GGA-PBEsol run on In6Te7 [P2_1/m, no. 11], P = 2 GPa finished: calculated energy band gap = 0.00 eV
GGA-PBEsol run on Ta3Nb3Pb2 [Pmm2] finished: calculated energy band gap = 0.00 eV
LAK run on In2Li3 [R-3m, no. 166] finished: calculated energy band gap = 0.00 eV
PBE+D3(BJ) run on BiSb3Se6 [R3m], +0.75% shear strain between [1-100] and [0001] finished: calculated energy band gap = 0.00 eV
PBE0 run on 4H-Ge, +0.75% equibiaxial strain in (0001) (remark: doubtful: the step to a band edge, which was taken from another method's bands, may not hold here) finished: calculated energy band gap = 0.35 eV
HSE06@PBE run on γ-InSe finished: calculated energy band gap = 0.85 eV [experimental value: band gap 1.25 eV (γ, single crystal, 298 K, PL peak energy, exfoliated multilayer flake about 20 nm thick, photoluminescence)]
GGA-PBE run on Al2BiScO6 [R3, no. 146] finished: calculated energy band gap = 3.00 eV
r²SCAN run on IrTaTe4, ultrathin sheet, +1% equibiaxial in-plane strain finished: calculated energy band gap = 0.00 eV